Compound, Symmetry, System, Method, Remark, Result
Hf0.5Zr0.5O2/SiO2 bilayer on (001) silicon, -, O atom (bonded to 2 Si at 1.62 to 1.69 Å with an angle of 140°; 3.4 Å from the defect's centre; 1.0 Å into the amorphous SiO2 from the Si/SiO2 interface at the channel's upper face) at a Si dangling bond (backed by three Si) (charge -1; 0.2 Å into the Si from the Si/SiO2 interface at the channel's upper face) in a stack, HSE06 ΔSCF, atoms' shifts narrowly missed their lab check; one small model of the interface, core-level O 1s binding-energy shift (relative to the same atom without the defect) -0.55 eV
"substitutionally Ce-doped MgZnO2 (Pmc21, 12.5% of Zn sites, 2.6×10²¹ cm⁻³)", -, "ordered alloy phase, periodic dopants in the neutral charge state, undoped r2SCAN lattice vectors, spin-orbit effects omitted", LAK on r²SCAN geometries, not checked against measurements, Fermi level above the conduction band edge 1.339 eV
scandium trialuminide, Pm-3m, "L1₂, equal biaxial tensile strain within (100), zero stress normal to the plane", DFT-r2SCAN, not checked against measurements; in r2SCAN an instability sets in before the peak, ideal biaxial strength (first peak of the true stress) 12.4 GPa; engineering biaxial strain at the peak stress 10 %; ratio of the ideal strength to the biaxial modulus 0.054
surface-fluorinated rutile-type SnO2(110) with an areal F density of 9.3 nm⁻², -, "reaction Sn* + 4 F* + PEt3(g) → Sn vacancy + SnF4(PEt3)(g) at a top Sn atom (originally bonded to 5 O and 1 F), A = 1.29 nm² per surface cell", ωB97M-V//r²SCAN+rVV10, not checked against measurements; sensitive to the slab's thickness, overall reaction energy per atom removed 4.45 eV
β-Si3N4 (0001) facet functionalized with NH2 at 6.0/nm² and NH at 6.0/nm², -, "C atom (in C3NiO3; bonded to O and Ni; one of 3 alike) of the adsorbed product of the step Ni(CO)4 → Ni(CO)3* + CO, adsorbate coverage of 0.67 per nm²", r²SCAN on r²SCAN+rVV10 geometries, the product may have lower forms, Bader charge of C (ground state) 0.95 e; range of the initial-state C 1s shifts over the like atoms (highest less lowest) 0.14 eV
adsorbate-free Co(0001), -, "surface Co atom (bonded to 9 Co, and to Al of the adsorbate; level with the adsorbate-free surface's top heavy atom; one of 3 alike) beside the adsorbed product of the step AlMe3 → AlMe2* + Me*, adsorbate coverage of 1.19 per nm²", PBEsol ΔSCF on r²SCAN+rVV10 geometries, "its lab check passed, but had no case like this; the product may have lower forms; about the mean of a spin-split line", core-level Co 2p3/2 binding-energy shift (relative to the substrate's own line) -0.15 eV
pristine anatase TiO2(101), -, "surface Ti atom (bonded to 4 O, and to N of the adsorbate; 0.9 Å below the adsorbate-free surface's top heavy atom) beside the adsorbed product of the step Hf(NMe2)3* → Hf(NMe2)2* + NMe2* (earlier: Hf(NMe2)4 dissociates at its bond to NMe2), adsorbate coverage of 0.86 per nm²", HSE06 ΔSCF on r²SCAN+rVV10 geometries, "its lab check passed, but had no case like this; the product may have lower forms; less sure, as electrons probably drifted into a level that the hole pulls down; less sure for a transition metal in a compound", core-level Ti 2p3/2 binding-energy shift (relative to the substrate's own line) -0.93 eV
(110)-oriented BaTiO3/BaSnO3 perovskite superlattice, -, "1/1 cation-plane period, relaxed to zero stress, P4mm symmetry, pseudocubic axes a ≤ b, monodomain at 0 K with the strain fixed", DFT (LDA), the same calculation in r2SCAN+rVV10 missed its lab check, permittivity between fields of ±1 MV/cm (normal to the layers) 29.8; polarization induced by 1 MV/cm (normal to the layers) 2.55 μC/cm²; energy density stored at 1 MV/cm (normal to the layers) 1.28 J/cm³
bare C54-TiSi2(001), -, "Cl atom (bonded to Ti of the surface; one of 2 alike) of reacted MoCl5 (split into Cl3Mo (on Si and Ti) and 2 × Cl (on Ti)), coverage 0.64 per nm²", r²SCAN+rVV10, "the thin slab distorts; the surface is metastable, as it has a lower form; may be in another magnetic state; other products may be lower", bond length Cl-Ti (to the surface) 2.25 Å; height above the adsorbate-free surface's top heavy atom 2.4 Å
amorphous In-Ga-Zn oxide (In:Ga:Zn = 1:4:1), -, "O atom (bonded to 3 Ga; 3.96 Å from the defect) at interstitial H (charge +1; as a hydroxyl; nearest metals Zn at 2.5 Å, Ga at 2.6 Å, In at 2.6 Å, Ga at 2.8 Å and Ga at 2.8 Å)", DFT-r2SCAN, such values missed their lab check; a learned potential made the glass; includes a lasting rearrangement of the glass, quadrupole coupling C_Q of ¹⁷O 5.09 MHz; field-gradient asymmetry η 0.83
aqueous cleavage of the Ge-Ge bond of Ge(OGeH3)(GeH3)2-GeH3 (a cluster model of germanium under its native oxide) by HF, -, "adduct-free direct pathway, 1 M etchant, 3 added explicit waters", PBE0-D3(BJ)/SMD//B3LYP-D4, "this method missed its lab check; in ωB97M-V/SMD it lies below a neighboring minimum, so is no barrier from that side", "Gibbs energy of the second transition state relative to the separated reactants (H transfer, 25 °C) 124.1 kJ/mol"
"amorphous multicomponent oxide with In, Ga and Zn cations in a mole ratio of 2:1:2", -, "O atom (neighbours Ga at 1.85 Å (which has 4 O), Zn at 1.86 Å (3 O), Zn at 1.92 Å (4 O); 3.38 Å from the defect) at an O vacancy holding one H (charge +1; as H on metal; the missing O was bonded to 2 In and 1 Zn; nearest metals In at 2.1 Å, Zn at 2.5 Å, Zn at 2.6 Å, In at 2.7 Å and Zn at 3.2 Å)", r²SCAN ΔSCF, "not checked against measurements; a learned potential made the glass; without the cell's charged background, about 0.2 eV higher per unit of positive charge", core-level O 1s binding-energy shift (relative to its element's mean in the defect-free film) -0.13 eV
α-aluminum oxide, -, "interstitial Ir atom, charge -2, spin 1/2, about C1 symmetry, nucleus: O with 4 Al at 1.88 to 2.02 Å, 2.51 Å from the atom with the most spin", r²SCAN on HSE06 geometries, "a lower, rearranged state exists; in a test radical the isotropic part was over 25% off the all-electron value", isotropic ¹⁷O hyperfine coupling a -132 MHz; axial ¹⁷O hyperfine coupling b (A∥ = a + 2b) -14.2 MHz
the reaction Ru(cyclo[CCHCHCHCHCH])* → Ru* + cyclo[CCHCHCHCHCH]* on Ru(10-11), -, -, harmonic transition-state theory on r²SCAN+rVV10//rev-vdW-DF2, "the same calculation in rev-vdW-DF2 missed its lab check on barriers; an adsorbate's ring lies on the surface, and has nearly left its metal", log10 of the forward rate constant in s⁻¹ (200 °C) 7.7; log10 of the forward rate constant in s⁻¹ (300 °C) 8.7; log10 of the forward rate constant in s⁻¹ (400 °C) 9.4
"Si3H8 on PtSi(011) (axes b < a < c), Si termination, precovered with 5.1 F per nm²", -, lateral cell area: 1.58 nm², r²SCAN+rVV10//rev-vdW-DF2, the same calculation in rev-vdW-DF2 missed its lab check on clean surfaces; it may split as it lands, adsorption energy (negative if bound) -0.61 eV; change in adsorption energy from the clean surface (positive if weaker) -0.09 eV
Al3Ti, I4/mmm, "antisite disorder, D022 structure, long-range order parameter 0.75, where 1 is ordered and 0 random, begun with parallel moments, atoms at rest, averaged over directions", LDA + Kubo-Greenwood on PBEsol geometries, not checked against measurements; relaxed without spin, residual resistivity of one spin channel alone (spin parallel to the starting moments) 320 μΩ cm; residual resistivity of one spin channel alone (spin antiparallel to the starting moments) 320 μΩ cm
interstitial S in the Mo(100) subsurface, -, "1.3 S nm⁻², minimum-energy site for 2.15 Å ≤ depth ≤ 4.3 Å", rev-vdW-DF2, -, height of S above the clean surface's top atoms -4.35 Å; distance from S to the nearest Mo 2.16 Å; Bader charge of S -1.12 e
ordered Mg0.25Zn0.75Se, P-43m, "P on the Zn site, atomically ordered alloy", DFT-HSE06, -, "distance from the P atom to its nearest neighbour, Se (charge 0) 2.42 Å; displacement of the P atom from the lattice site (charge 0) 0.63 Å; distance from the P atom to its nearest neighbour, Zn (charge -1) 2.42 Å; displacement of the P atom from the lattice site (charge -1) 0.83 Å"
"Si(110), with one H on each top Si atom", -, "etch step H2O2(g) → H2O (near the surface, with no covalent bond to it) + O (on the site's own Si and its neighbour Si), with the surface's Si-Si parted (the first reaction of H2O2 near the Si-Si back bond of (*Si)(*SiH)SiF2; once the site has reacted with 1 HF), 1.25 nm² cell", HSE06-D3(BJ)//r²SCAN+rVV10 with a ωB97M-V cluster correction, not checked against measurements, adsorption energy before reaction (negative if bound) -0.31 eV; reaction energy (from the separated reactants to the product) -5.74 eV
"EtSH adsorbed on GaN(10-10), with one OH on each top Ga and one H on each top N", -, "coverage 1.01 × 10¹⁴ cm⁻², molecular state", ωB97M-V//r²SCAN+rVV10, not checked against measurements, adsorption energy (negative if bound) -0.53 eV
alpha-germanium monoselenide, Pnma, Rh on the Ge site, DD-RSH-CAM, this charge state isn't settled, "distance from the Rh atom to its nearest neighbour, Se (charge +1) 2.47 Å; displacement of the Rh atom from the lattice site (charge +1) 0.97 Å; distance from the Rh atom to its nearest neighbour, Se (charge 0) 2.50 Å; displacement of the Rh atom from the lattice site (charge 0) 0.94 Å"
α-cristobalite SiO2(101) with single silanols (one OH per surface Si) at 4.9 per nm², -, "reaction O-Y(C5H5)2* + O3 → O-Y(C5H5)(C5H5O3)* (oxidant's insertion; following O-H* + YCp3 → O-Y(C5H5)2* + CpH; the grafted Y is bonded to one O and one OH of the surface), lateral cell area of 1.63 nm²", transition-state theory on rev-vdW-DF2//r²SCAN+rVV10, not checked against measurements; one determinant describes ozone poorly, "log10 of the rate of crossing the barrier in s⁻¹ (from the gas at 1 Torr, per free site, 200 °C) 4.7; log10 of the rate of crossing the barrier in s⁻¹ (from the gas at 1 Torr, per free site, 300 °C) 4.0; log10 of the rate of crossing the barrier in s⁻¹ (from the gas at 1 Torr, per free site, 400 °C) 3.6; log10 of the rate constant of crossing the barrier in s⁻¹ (from the adsorbed state, 100 °C) 9.6; log10 of the rate constant of crossing the barrier in s⁻¹ (from the adsorbed state, 200 °C) 10.0; log10 of the rate constant of crossing the barrier in s⁻¹ (from the adsorbed state, 300 °C) 10.3"
HfO2/SiO2 on s-Si0.5Ge0.5(001) (pseudomorphic to Si), -, O atom (bonded to 2 Si at 1.65 to 1.66 Å with an angle of 139°; 2.6 Å from the defect's centre; 2.9 Å into the amorphous SiO2 from the Si0.5Ge0.5/SiO2 interface at the channel's upper face) at an O vacancy (charge 0; 2.3 Å into the amorphous SiO2 from the Si0.5Ge0.5/SiO2 interface at the channel's upper face) in a stack, DFT-HSE06, one small model of the interface; the alloy is an ordered stand-in, intrinsic-atomic-orbital (IAO) charge of O (ground state) -0.91 e
reaction ZrF2* + H* → ZrF* + HF* on Al-terminated D023-ZrAl3(110), -, -, r²SCAN+rVV10//rev-vdW-DF2, "the same calculation in rev-vdW-DF2 missed its lab check; the saddle is only one stage's, and another may be higher; DFT didn't follow the whole path", activation barrier from the separately adsorbed reactants 2.43 eV
intermediate in the aqueous oxidation of the Si-Si bond of SiF3-SiH2SiH3 (a cluster model of silicon) by peracetic acid, -, "3 further explicit waters, etchant at 1 mol/L, multistep oxidation; at this point: adduct", ωB97M-V/SMD//B3LYP-D4, -, Si-Si Wiberg bond order (bond to the leaving group) 0.85; intrinsic atomic orbital charge on the central Si 1.67 e; intrinsic atomic orbital charge on the leaving Si 0.10 e; Si-O Wiberg bond order (new bond) 0.50
reaction SiH3CH3* → SiH2CH3* + H* on Si-terminated CoSi2(111) precovered with 2.7 Me-amd per nm², -, "1.49 nm² cell, Me-amd: N,N'-dimethylacetamidinate", rev-vdW-DF2, not checked against measurements; the layer rearranges into a lower form than its reference; an adsorbed state may be short-lived; the layer has a lower arrangement that the search missed, reaction energy (each species adsorbed separately) -0.76 eV
reaction in water of the HF2⁻ anion with the silicon nitride model compound SiF3-NHSiH3 to break the Si–N bond, -, "4 added explicit waters, c(etchant) = 1 mol/L, along the associative path", r²SCAN-D4/SMD//B3LYP-D4, this method missed its lab check; ωB97M-V's Si-N barriers are far below those from measured etch rates, "Gibbs energy barrier at 25 °C (largest rise from the reactants or any minimum reached first) 27.8 kJ/mol; log10 of the Eyring rate per bond in s⁻¹ (25 °C, 1 mol/L of etchant) 7.9"
the gas-phase ligand exchange MoCl5 + Al(N(CH3)2)3 → Mo(N(CH3)2)Cl4 + Al(N(CH3)2)2Cl, -, -, ωB97X-D3(BJ), -, "transition-state entropy at 298 K and 1 bar (relative to the separated reactants, doublet path, step 2 of 2) -220.2 J/(mol K); zero-point contribution to the transition-state enthalpy (relative to the separated reactants, doublet path, step 2 of 2) 8.9 kJ/mol"
amorphous In-Ga-Zn oxide (In:Ga:Zn = 2:3:1), -, "O atom (bonded to 2 In and 2 Zn at 1.92 to 2.15 Å), defect-free, quenched sample 8", LAK on r²SCAN geometries, such values missed their lab check; a learned potential made the glass, quadrupole coupling C_Q of ¹⁷O -2.21 MHz
reaction SiH3CH3* → CH3* + SiH3* on Si-terminated IrSi(011) (axes b < a < c) precovered with 7.6 Si per nm², -, lateral cell area: 1.57 nm², r²SCAN+rVV10//rev-vdW-DF2, not checked against measurements, reaction energy (each species adsorbed separately) -1.18 eV
superlattice of alternating rutile TiO2 and SnO2 layers in the (100) orientation, -, "alternating 7 and 1 cation planes, zero stress, space group P2", DFT-PBEsol, not checked against measurements; the rutile cell can't hold a distortion that may lower it, computed band gap 1.96 eV
RhSi, Pnma, "I trapped at a vacancy of Si, I next to 6 Rh and 4 Si, including the vacancy's formation, I taken from HI with release of H2, removed Si referred to the pure element", DFT-r2SCAN, not checked against measurements, solution energy (without zero-point energy) 3.79 eV; solution energy (with zero-point energy) 3.81 eV